Task: estimate the DFT (r2SCAN) result for the (111) surface of IrPt3 (space group Pm-3m) (13.5 Å film).
Answer: mean distance to the nearest neighbour 2.737 Å, distance between the film's outermost nuclei 11.34 Å and shortest distance between two atoms 2.700 Å

Task: estimate the DFT (r2SCAN) result for a ScPdIn2(110) slab (space group C2/m) (6.7 Å film).
Answer: mean distance to the nearest neighbour 2.848 Å, distance between the film's outermost nuclei 4.969 Å and shortest distance between two atoms 2.667 Å

Task: estimate the DFT (r2SCAN) result for the (001) surface of IrInO4 (space group P21/c) (5.2 Å film).
Answer: mean distance to the nearest neighbour 1.938 Å, distance between the film's outermost nuclei 4.421 Å and shortest distance between two atoms 1.830 Å

Q: What does r2SCAN+rVV10 give for a sheet of RhMn3Te8 (space group R-3m) (1 layer)?
A: The mean distance to the nearest neighbour is 2.667 Å, the height between the outermost atoms is 3.133 Å and the lattice constant a is 7.543 Å.

Task: estimate the hybrid DFT (HSE06) result for a cadmium monoxide(10-11) slab (space group P63/mmc) (8.2 Å film).
Answer: mean distance to the nearest neighbour 2.164 Å, distance between the film's outermost nuclei 7.221 Å and shortest distance between two atoms 2.097 Å

Task: estimate the DFT (PBEsol) result for a manganese aluminum(100) slab (space group Pmma) (21.3 Å film).
Answer: mean distance to the nearest neighbour 2.563 Å, distance between the film's outermost nuclei 19.44 Å and shortest distance between two atoms 2.547 Å

Task: estimate the DFT (PBEsol) result for a (100) film of HfRhPtIn (about 8 Å thick, with Ga for the outermost In).
Answer: mean distance to the nearest neighbour 2.662 Å, height between the outermost atoms 6.435 Å and distance from a replaced site to the nearest atom of the rest of the film 2.700 Å

Q: What does DFT (r2SCAN) give for a Ca3Bi2Sb(10-10) slab (space group P63/mcm) (21.5 Å film)?
A: The mean distance to the nearest neighbour is 3.223 Å, the distance between the film's outermost nuclei is 20.20 Å and the shortest distance between two atoms is 3.080 Å.

Task: estimate the DFT (PBEsol) result for a (110) film of Zr4NS (about 8 Å thick ({100} on the underlying tetragonal axes), with Te for the outermost S).
Answer: mean distance to the nearest neighbour 2.315 Å, height between the outermost atoms 8.321 Å and distance from a replaced site to the nearest atom of the rest of the film 3.016 Å

Task: estimate the hybrid DFT (HSE06) result for the (001) surface of SrGeF6 (space group Fm-3m) (12.6 Å film).
Answer: mean distance to the nearest neighbour 1.867 Å, distance between the film's outermost nuclei 11.98 Å and shortest distance between two atoms 1.736 Å

Task: estimate the DFT (r2SCAN) result for the (111) surface of CuSn2 (space group Fm-3m) (11.1 Å film).
Answer: mean distance to the nearest neighbour 2.745 Å, distance between the film's outermost nuclei 9.262 Å and shortest distance between two atoms 2.711 Å

Q: What does DFT (PBEsol) give for a U2Ni2Sn(100) slab (space group P4/mbm) (6.7 Å film)?
A: The mean distance to the nearest neighbour is 2.528 Å, the distance between the film's outermost nuclei is 4.713 Å and the shortest distance between two atoms is 2.482 Å.

Task: estimate the hybrid DFT (HSE06) result for a CsAgBr2(100) slab (space group P4/nmm) (10.4 Å film).
Answer: mean distance to the nearest neighbour 2.928 Å, distance between the film's outermost nuclei 8.368 Å and shortest distance between two atoms 2.614 Å

Task: estimate the DFT (r2SCAN) result for a LaRhGa(100) slab (space group P4/nmm) (10.7 Å film).
Answer: mean distance to the nearest neighbour 2.643 Å, distance between the film's outermost nuclei 9.101 Å and shortest distance between two atoms 2.504 Å

Q: What does DFT (r2SCAN) give for a ZrPd2Al5(100) slab (space group I4/mmm) (6.1 Å film)?
A: The mean distance to the nearest neighbour is 2.580 Å, the distance between the film's outermost nuclei is 4.186 Å and the shortest distance between two atoms is 2.471 Å.

Q: What does DFT (r2SCAN) give for a LaRhPtAl2(100) slab (space group P4/nmm) (6.5 Å film)?
A: The mean distance to the nearest neighbour is 2.572 Å, the distance between the film's outermost nuclei is 4.747 Å and the shortest distance between two atoms is 2.380 Å.

Task: estimate the DFT (PBEsol) result for the (110) surface of Fe3CoPtNi (space group P4mm) (7.5 Å film).
Answer: mean distance to the nearest neighbour 2.414 Å, distance between the film's outermost nuclei 5.802 Å and shortest distance between two atoms 2.305 Å

Task: estimate the DFT (PBEsol) result for an InTaO3(100) slab (space group C2/m) (9.5 Å film).
Answer: mean distance to the nearest neighbour 1.978 Å, distance between the film's outermost nuclei 7.257 Å and shortest distance between two atoms 1.808 Å

Q: What does DFT (PBEsol) give for a PbRuTeO6(11-20) slab (space group P312) (10.5 Å film)?
A: The mean distance to the nearest neighbour is 1.937 Å, the distance between the film's outermost nuclei is 10.43 Å and the shortest distance between two atoms is 1.672 Å.

Q: What does hybrid DFT (HSE06) give for an AlTiTaO6(100) slab (space group P42nm) (4.6 Å film)?
A: The mean distance to the nearest neighbour is 1.810 Å, the distance between the film's outermost nuclei is 4.327 Å and the shortest distance between two atoms is 1.745 Å.

Q: What does DFT (r2SCAN) give for a ScZrTi2P2(100) slab (space group I4mm) (3.7 Å film)?
A: The mean distance to the nearest neighbour is 2.558 Å, the distance between the film's outermost nuclei is 2.219 Å and the shortest distance between two atoms is 2.530 Å.

Q: What does DFT (r2SCAN) give for a La3PdGe3(100) slab (space group Imm2) (10.6 Å film)?
A: The mean distance to the nearest neighbour is 2.768 Å, the distance between the film's outermost nuclei is 8.601 Å and the shortest distance between two atoms is 2.423 Å.

Q: What does HSE06+D3 give for a sheet of scandium(III) iodide (space group R-3) (1 layer)?
A: The mean distance to the nearest neighbour is 2.885 Å, the height between the outermost atoms is 3.350 Å and the lattice constant a is 7.264 Å.

Q: What does DFT (r2SCAN) give for the (10-11) surface of MgNi6Ga8 (space group R-3) (11.2 Å film)?
A: The mean distance to the nearest neighbour is 2.378 Å, the distance between the film's outermost nuclei is 10.11 Å and the shortest distance between two atoms is 2.313 Å.